Computed values

Si₀.₅Ge₀.₅(100)-2×1 capped with one Cl per dimer atom, etch step H(g) → H (on its neighbour Si), with the surface's Ge-Si parted (the first reaction of H• near the Ge-Si dimer bond of (*Si)2(*SiCl)GeCl), near the site: one Si atom starts bonded to Cl at 2.04, Ge at 2.38, Ge at 2.39, Ge at 2.46 Å, 1.22 nm² cell
functional: HSE06-D3(BJ)//r2SCAN+rVV10
remark: not checked against measurements; its electronic state is in doubt; one random arrangement of the alloy
energy of the product relative to the separated reactants: -1.03 eV

decomposition of surface-bound NH₂NH to surface-bound NH₂N and hydrogen adatom on Rh(100)
functional: r2SCAN+rVV10//rev-vdW-DF2
remark: not checked against measurements
ΔrE for separately adsorbed species: -0.02 eV

reaction ZrCpCl3* → ZrCl3* + (Cp)* on Al-terminated D023-ZrAl3(110)
functional: rev-vdW-DF2
remark: this method puts whole depositions too far uphill
ΔrE for separately adsorbed species: 0.48 eV

surface reaction of acac ligands with adsorbed H₂O₂ to adsorbed Hacac and OOH on Pt(111), Hacac: acetylacetone (enol), acac: acetylacetonate
functional: r2SCAN+rVV10//rev-vdW-DF2
remark: not checked against measurements
ΔrE for separately adsorbed species: -0.17 eV

elementary step cod* + O* → cyclo[CH₂CH₂CHCHCH₂CHCHCH]* + OH* on the Ir(100) surface, cod: 1,5-cyclooctadiene
functional: r2SCAN+rVV10//rev-vdW-DF2
remark: not checked against measurements
ΔrE for separately adsorbed species: -0.88 eV

amorphous Si₄₀O₇₀ cell representing SiOₓ at x = 1.75, reaction Si-Si + HBr → Si-Br + H-Si of one molecule with one Si-Si bond, at one 2.35 Å bond picked as typical, with the attacked Si bonded to 3 O and 1 Si, and the leaving Si to 3 O and 1 Si at angles of 106°, 109° and 117° to the bond
functional: r2SCAN+rVV10
remark: this method missed its lab check on reaction energies; the glass is a bond-switching model; other bonds change too
energy of reaction from the separated gas molecule and glass, negative when energetically favored: 0.91 eV

TiN(100) clean surface, reaction Ti(OiPr)4 → Ti(OiPr)3* + OiPr* (dissociative adsorption), 1.16 nm² cell
functional: RPBE//r2SCAN+rVV10
remark: not checked against measurements; a structure isn't fully relaxed
E(product) − E(separated reactants): 1.18 eV

elementary step Al(N(CH₃)₂)2Cl(ads) → Al(N(CH₃)₂)2(ads) + Cl(ads) on η2-CuAl(001) with Al/Cu termination, axes ordered b < c < a
functional: rev-vdW-DF2
remark: this method puts whole depositions too far uphill
ΔrE for separately adsorbed species: 0.16 eV

α-cristobalite SiO₂(101) with 4.9 single Si-OH groups per nm², reaction O-Sb(OEt)2* → O-Sb(OH)(OEt)* + CH2=CH2 (alkene elimination; following O-H* + Sb(OEt)3 → O-Sb(OEt)2* + EtOH; the grafted Sb is bonded to one O of the surface), 1.63 nm² cell
functional: ωB97M-V//r2SCAN+rVV10
remark: not checked against measurements
ΔE to the non-interacting products (reaction energy): 1.20 eV
ΔE_rxn (separated products, best site found): 0.87 eV
reaction energy ΔE before by-product desorption, products adsorbed: 0.80 eV
product desorption energy: 0.39 eV

SiCl₂F* dissociation to SiClF* + Cl* over Si-terminated HfSi(210) (lattice constants b < c < a)
functional: rev-vdW-DF2
remark: not checked against measurements
ΔrE for separately adsorbed species: -0.06 eV

fivefold site of ScF₃(100), ligand transfer F* + HBr → Br* + HF, which hands Br to a top Sc atom (originally bonded to 5 F), 1.62 nm² cell
functional: ωB97M-V//r2SCAN+rVV10
remark: not checked against measurements
ΔE_rxn (separated reactants → separated products): -0.09 eV
E(adsorbed products) − E(separated reactants): -0.38 eV
E_des of the gaseous product: 0.29 eV

RuAl(110) with 9.0 F per nm² on its terrace, etch step *RuF3 + *F → RuF4(g) (the Ru is an adatom, and takes F from the terrace), 1.00 nm² cell
functional: r2SCAN+rVV10
remark: not checked against measurements; includes a rearrangement of the surface; its electronic state is in doubt; other bonds change too; r2SCAN+rVV10's magnetism here may be an artefact; the initial surface has a lower form
E_rxn to the adsorbed product state: 0.58 eV

splitting of surface-bound CH₃OH into surface-bound CH₂OH and one hydrogen adatom on the molybdenum/silicon-terminated (110) face of tetragonal MoSi₂
functional: optB88-vdW//rev-vdW-DF2
remark: not checked against measurements
ΔrE for separately adsorbed species: 0.46 eV

reaction Al(acac)I2* → AlI2* + acac* on Al/Cu-terminated θ-CuAl2(101), acac: acetylacetonate
functional: RPBE//rev-vdW-DF2
remark: this method puts whole depositions too far uphill
ΔrE for separately adsorbed species: -0.49 eV

InF3(01-12), ligand transfer F* + TiCl4 → Cl* + TiFCl3, which hands Cl to a top In atom (originally bonded to 6 F; already with 2 Cl in place of as many F), 1.17 nm² cell
functional: rev-vdW-DF2//r2SCAN+rVV10
remark: not checked against measurements; the ligand ends on another atom
ΔE_rxn (separated reactants → separated products): -0.26 eV

H-terminated diamond(100)-(2×1), one H per dimer atom, etch step (*C)2(*CH)CH + NF2(g) → (*C)2(*CH)C• + NHF2(g) (NF2• taking H), 1.01 nm² cell
functional: HSE06-D3(BJ)//r2SCAN+rVV10
remark: not checked against measurements; the product is barely a minimum
final-state energy relative to the separated reactants (products still adsorbed): 0.93 eV
desorption energy of the gas-phase product: 0.40 eV